Calculated properties

DFT-LDA predicts that CuAgAl2Te4 (I-4, tetragonal) has an energy relative to the composition-weighted average of AgAlTe2 and CuAlTe2 in their I-42d forms of 4.198 meV per atom.